Compound & Space group & Case & Functional & Remark & Result \\
\hline
β-trisilicon tetranitride & - & P$_{Si}$-P$_{Si}$ complex, total magnetic moment 1 μB for q = +1 and 0 μB for q = 0, metastable configuration at q = +1 & DD-r2SCAN & it has rearranged away from the named sites; one charge is never the lowest (negative U); such values missed their lab check & E$_{em}$ for electron capture at q = +1 (vertical, if radiative) 2.98 eV; vertical optical ionization energy, electron to the conduction band, initial charge state 0 5.92 eV; E$_{em}$^vert (h⁺ capture, initial q = 0) 1.03 eV; vertical photoionisation energy for hole release from charge state +1 3.97 eV \\
4H-carborundum & - & Sc$_{Si}$-Sc$_{Si}$ complex, kk configuration on Si sites, total magnetic moment 1 μ_B for q = -1 and 0 μ_B for q = -2 & DFT-HSE06 & the pair isn't bound at some charges; such energies were too low in their lab check & E$_{em}$ for electron capture at q = -1 (vertical, if radiative) 1.84 eV; vertical optical ionization energy, electron to the conduction band, initial charge state -2 2.55 eV; E$_{em}$^vert (h⁺ capture, initial q = -2) 0.60 eV; vertical photoionisation energy for hole release from charge state -1 1.30 eV \\
carbon & Fd$\bar{3}$m & Si$_{C}$-v$_{C}$ complex, μ$_{tot}$(q = +1) = 1 μB, μ$_{tot}$(q = 0) = 2 μB & DFT-r2SCAN & one charge would lose its carrier to a band; such energies were too low in their lab check & E$_{em}$ for electron capture at q = +1 (vertical, if radiative) 4.35 eV \\
wurtzite GaN & P63mc & Be on Ga's site next to Sc on Ga's site, net spin 1 μB at charge 0 and 0 μB at charge -1 & DFT-r2SCAN & one charge would lose its carrier to a band; such energies were too low in their lab check & E$_{em}$ for electron capture at q = 0 (vertical, if radiative) 1.42 eV; vertical photoionisation energy for hole release from charge state 0 0.95 eV \\